DFT results

Ba2EuTaO6 [R-3] was studied in r²SCAN, where its elastic stiffness constant C11 equals 208 GPa, its elastic stiffness constant C12 equals 122 GPa, its elastic stiffness constant C13 equals 95.9 GPa, its elastic stiffness constant C33 equals 205 GPa, its elastic stiffness constant C44 equals 53.6 GPa and its elastic stiffness constant C14 equals 5.5 GPa.
Within r²SCAN, Cs3Li2F6 [I4/mmm] is found to have a Bader volume averaged over Cs sites of 32.7 Å^3, a Bader volume averaged over Li sites of 3.4 Å^3 and a Bader volume averaged over F sites of 16.2 Å^3.
KMgCl3 (potassium magnesium chloride) [P4/mbm] was studied in r²SCAN, where its Bader volume averaged over K sites equals 21.4 Å^3, its Bader volume averaged over Mg sites equals 5.5 Å^3 and its Bader volume averaged over Cl sites equals 31.3 Å^3.
Within r²SCAN, Hf2TiPd [P4/mmm] is found to have a number of electrons in occupied 5d states per Hf atom of 3.0, a normalized first moment of the occupied Hf 5d projected density of states about E_F of -1.97 eV, a number of electrons in occupied 3d states per Ti atom of 2.9, a normalized first moment of the occupied Ti 3d projected density of states about E_F of -1.19 eV, a number of electrons in occupied 4d states per Pd atom of 9.2 and a normalized first moment of the occupied Pd 4d projected density of states about E_F of -4.07 eV.